First-principles data

Task: estimate the r²SCAN result for Al₃Fe₂Ru (space group P4/mmm, tetragonal) (remark: doubtful: it relaxed to a cell whose proportions differ from the given one's by over 8%).
Answer: magnetization M 0.67 μB per atom

Task: estimate the r²SCAN result for YNi3Zn2 (space group P6/mmm) (on the lattice of YNi3Cu2).
Answer: magnetization M 0.00 μB per atom

Task: estimate the SCAN+rVV10 result for AgCoP (space group F4̄3m, cubic) (with the lattice vectors of RhCoP).
Answer: magnetization M 0.43 μB per atom

Task: estimate the HSE06 result for Ca₃Fe₂O₉Pb (space group P3̄m1, trigonal).
Answer: magnetization M 0.40 μB per atom

Task: estimate the HISS result for CoPt4Ni (space group P4/mmm) (+2.25% uniaxial strain along [100]).
Answer: magnetization M 0.77 μB per atom

Task: estimate the AM05+SOC result for Fe₄TiZr (space group F4̄3m, cubic) (remark: doubtful).
Answer: magnetization M 1.04 μB per atom

Task: estimate the HSE06 result for Ba₂CoO₂Se₂Zn (space group P3m1, trigonal) (with the lattice vectors of Sr₂CoZnO₂Se₂).
Answer: magnetization M 0.38 μB per atom

Q: What does HSE06 give for Cu₄Ti₃ (space group I4/mmm, tetragonal) (+0.5% uniaxial deformation along [001])?
A: The magnetization M is 0.09 μB per atom.